Calculated properties

RbMnAsCl6 in P312, No. 149; hybrid DFT (HSE06); calculated band gap 4.5 eV
La6As2SeS3 in C2/m; r2SCAN+rVV10; plasma frequency 3.78 eV; rms Fermi velocity 5.89 ×10⁵ m/s; resistivity times mean free path 21.2 ×10⁻¹⁶ Ω m²; lowest plasma frequency 3.62 eV; highest plasma frequency 3.87 eV; resistivity times mean free path along best axis 20.1 ×10⁻¹⁶ Ω m²